{"formula": "Ti-Ta-Ir compound Ti2Ta2Ir", "sg": "I4/mmm, No. 139", "xc": "r2SCAN meta-GGA", "remark": "metallic, and in good metals electrons carry most of the heat", "Pugh's ductility index (B/G)": 3.60, "longitudinal speed of sound [km/s]": 4.48, "S-wave velocity V_S [km/s]": 2.02, "average sound velocity [km/s]": 2.28, "Debye temperature T_D [K]": 267, "minimum lattice thermal conductivity κ_min [W/mK]": 0.74}